{"formula": "one Au atom on suspended single-layer 1H-MoSe2 with two adjacent Se2 double vacancies, each an empty column", "xc": "r2SCAN+rVV10", "remark": "not checked against measurements; leaving the opening costs more", "cross-layer diffusion barrier starting at the landing site [eV]": 0.92}
{"formula": "single Sr atom on free-standing monolayer 1H-MoTe2 with one Te of the top layer substituted by O", "xc": "HSE06+rVV10 on r2SCAN+rVV10 geometries", "remark": "not checked against measurements", "permeation barrier through the sheet from the upper side, relative to the adsorption site where the atom lands [eV]": 3.91, "activation energy for passing through the sheet from below, starting from the landing site [eV]": 2.17}